First-principles data

## OH adsorbed on Si-terminated ZrSi2(021) (axes c < a < b)
rev-vdW-DF2 results
nearest-neighbour O_ads–Si_surf distance: 1.77 Å
nearest-neighbour O_ads–Zr_surf distance: 2.31 Å
oxygen–hydrogen bond length in the adsorbate: 0.98 Å

## Cr(CO)6/NiSi(010) adsorption system, bare substrate, Pnma axes with b < a and b < c, not dissociated, surface concentration 0.89E14 cm-2
rev-vdW-DF2 results
remark: the thin slab distorts; the surface is metastable, as it has a lower form; at best metastable, as a reacted form is lower in r2SCAN+rVV10
shortest interfacial O-Si bond, adsorbate O to substrate Si: 1.69 Å

## H2O on Si-terminated tetragonal MoSi2(112) in the presence of preadsorbed oxygen (12.1 × 10¹⁴ atoms/cm²), 1.24 nm² surface supercell
rev-vdW-DF2 results
remark: the surface itself rearranges; the layer has a lower arrangement that the search missed; may include a further rebuilding of the surface
nearest-neighbour O_ads–Si_surf distance: 1.87 Å
maximum O-H bond length within the adsorbate: 1.02 Å

## CH3OH adsorbed on Si-terminated CoSi2(111)
rev-vdW-DF2 results
nearest-neighbour O_ads–Si_surf distance: 1.99 Å
carbon–hydrogen bond length in the adsorbate: 1.10 Å
carbon–oxygen bond length in the adsorbate: 1.46 Å
oxygen–hydrogen bond length in the adsorbate: 0.98 Å